Calculated properties

S8O in Pca21, at 6 GPa | r2SCAN+D3(BJ) | longest distance from S to its first shell of neighbours 2.187 Å | change in volume -20.80 %
GeBi2S2Te2 in Pmm2, pressure: 0.5 GPa | r2SCAN meta-GGA | longest distance from S to its first shell of neighbours 3.079 Å | change in volume -1.925 %
copper germanium sulphide in Imm2 | r2SCAN meta-GGA | longest distance from S to its first shell of neighbours 2.357 Å
Sn5STe4 in Imm2, pressure: 6 GPa | DFT (PBEsol) | longest distance from S to its first shell of neighbours 2.893 Å | change in volume -10.70 %
C3S8 in P-1, pressure: 3 GPa | r2SCAN+D3(BJ) | longest distance from S to its first shell of neighbours 2.066 Å | change in volume -13.30 %
TaNb2MoS8 in Pmm2, ε_[100] = -0.5%, uniaxial | r2SCAN+D3(BJ) | longest distance from S to its first shell of neighbours 2.477 Å | mean transverse strain 0.082 %
PbGe2SSe2 in Imm2, pressure: 2 GPa | r2SCAN meta-GGA | longest distance from S to its first shell of neighbours 2.856 Å | change in volume -4.948 %
C6Cl2N2S4 in P21/c, at 8 GPa | r2SCAN+D3(BJ) | longest distance from S to its first shell of neighbours 1.714 Å | change in volume -21.39 %
ZrMo3S8 in Imm2, biaxially strained by -2% in the (010) plane | r2SCAN+D3(BJ) | longest distance from S to its first shell of neighbours 2.547 Å | strain normal to the (010) plane 0.802 %
Cd4Cu2S5O in C2/m, pressure: 5 GPa | DFT (PBEsol) | longest distance from S to its first shell of neighbours 2.256 Å | change in volume -5.672 %
Sr6TeS4Se in C2/m, pressure: 2 GPa | HSE06 hybrid DFT | longest distance from S to its first shell of neighbours 3.091 Å | change in volume -3.906 %
Pb4SSe2Te in C2/m, +0.75% biaxial strain in the (001) plane | r2SCAN meta-GGA | longest distance from S to its first shell of neighbours 3.074 Å | strain normal to the (001) plane -0.577 %